Calculations on α-gold monoselenide (C2/m, No. 12) (started as C2/m (form 2)) with r²SCAN+rVV10 (remark: doubtful: it includes the strain energy of another functional's geometry) yield an energy relative to the C2/m (form 1) phase of -4.08 meV atom⁻¹.